Computed values

## TaVC2 [P4/mmm], neutral N interstitial, 32-atom cell
DFT (PBEsol) results
DOS near E$_{F}$ (about ±0.4 eV): 0.438 states/eV per atom

## (0 0 1)-oriented fcc platinum surface, 7.8 Å thick layer
DFT (PBEsol) results
average nearest-neighbor distance: 2.728 Å
slab thickness between the outermost nuclei: 5.730 Å
minimum interatomic distance: 2.728 Å

## (11-20)-oriented ZnBeSe$_{2}$ surface [P3m1], 3.9 Å thick layer
DFT (PBE) results
conduction band minimum below the vacuum level: 2.94 eV

## indium orthoniobate [P2/c]
HSE06@PBE results
calculated width of the largest electronic gap close to E$_{F}$: 5.100 eV
calculated electronic gap between occupied and empty levels: 5.100 eV